First-principles data

| compound | symmetry | functional | logarithmic derivative of the magnetic moment with respect to volume | hydrostatic bulk modulus [GPa] |
|---|---|---|---|---|
| intermetallic V2NiRh3 | Cmmm | r2SCAN | 4.99 | 244 |
| SrMnIrGe2 (strontium manganese iridium germanide) | I-4m2 | r2SCAN | 0.57 | 79.8 |
| AgFe(SO4)2 | C2/m | r²SCAN+U | 0.01 | 33.4 |
| intermetallic ZrMn4Al8 | I4/mmm | r2SCAN | 1.60 | 107 |
| intermetallic Nb6VNi | I4/mmm | r2SCAN | 9.01 | 169 |
| intermetallic NiRu2Pt2 | I4/mmm | r2SCAN | 1.82 | 270 |
| Ba6SrCa2 | Fmmm | r2SCAN | 0.04 | 10.0 |
| δ-Ti3Hg | Pm-3m | r2SCAN | 0.34 | 115 |
| MnNi6As (manganese nickel arsenide) | P4/mmm | r2SCAN | 0.82 | 190 |
| Mn4P6ON12 | I-43m | r2SCAN | 0.14 | 158 |
| intermetallic CoCu2Al3 | P4/mmm | r2SCAN | 1.31 | 149 |
| BaMoO3 (barium molybdenum oxide) | P4/mmm | r²SCAN+U | 0.81 | 175 |